Calculated properties

Q: What does r²SCAN give for tetragonal Zr2N in P42/mnm, No. 136 (uniaxially strained by +3.6% along [001])?
A: The density of states within about 0.2 eV of the Fermi level is 0.472 states/eV per atom, the energy relative to the unstrained cell is 20.02 meV/atom and the uniaxial stress, positive in tension is 10.78 GPa.

Task: estimate the GGA-PBEsol result for tetragonal Co2Pd in P4/mmm, No. 123 (fixed Co2Cu cell).
Answer: density of states within about 0.2 eV of the Fermi level 1.496 states/eV per atom, mean Fermi velocity 2.695 10⁵ m/s, spin polarisation near the Fermi level -74.52 % and largest spin moment on one atom 1.755 μB

Task: estimate the r²SCAN result for tetragonal Sr2IrO4 in I4/mmm, No. 139 (at 1.5 GPa).
Answer: density of states within about 0.2 eV of the Fermi level 0.501 states/eV per atom

Task: estimate the LAK result for monoclinic Ni2AgCu3 in Pm, No. 6 (+2.4% biaxial strain parallel to (001)).
Answer: density of states within about 0.2 eV of the Fermi level 0.602 states/eV per atom